Calculated properties

zirconium titanium tantalum germanide (ZrTi<sub>2</sub>TaGe<sub>2</sub>) (P4mm, tetragonal) by rSCAN => density of states within about 0.2 eV of the Fermi level 0.685 states/eV per atom